Compound, Space group, System, Method, Remark, Top optical phonon [cm⁻¹]
AgBiOSe, P4/nmm, "+3% biaxial strain in the (110) plane, other dimensions held", LDA, without LO-TO splitting, 402